Simulation summary

Crystal	Symmetry	Theory	E_form [eV/atom]
BaN3W	P2, no. 3	DFT (r2SCAN)	-0.74
AuCuIn2Se4	I-42m, no. 121	r2SCAN+rVV10	-0.44
LiCdAsS4	I-4	r2SCAN+rVV10	-0.59
Cu4Y2Zn5	Immm, no. 71	DFT (r2SCAN)	-0.25